Computed values

- TiCoNiSi6 [P3m1], +1.5% shear strain between [0001] and [11-20]: DFT-PBE DOS within ~0.2 eV of E_F 0.260 states/eV per atom, strain energy per atom 0.971 meV/atom, σ_shear 1.462 GPa
- ordered NbW₀.₇₅Mo₀.₂₅ [Pm], -4.5% equibiaxial strain in (001): optB88-vdW DOS within ~0.2 eV of E_F 0.554 states/eV per atom
- PtCd₂ [Fm3̄m], lattice fixed to that of PtGa₂: rSCAN DOS within ~0.2 eV of E_F 0.303 states/eV per atom, average Fermi velocity 11.36 10⁵ m/s
- Sn2InN [P63/mmc], on the lattice of Ti2InN: DFT (LDA) DOS within ~0.2 eV of E_F 0.265 states/eV per atom